Simulation summary

LiCd2GaS4 (I-42m), -3% biaxial strain in the (001) plane by PET-OMat-S (machine-learned potential) => lowest optical phonon at the zone centre (negative if imaginary) 63.63 cm⁻¹
Ba$_{2}$SrAg (P4/mmm) by r2SCAN => resistivity times mean free path, ρλ (in the basal plane) 22.00 10⁻¹⁶ Ω m², resistivity times mean free path, ρλ (along c) 30.02 10⁻¹⁶ Ω m²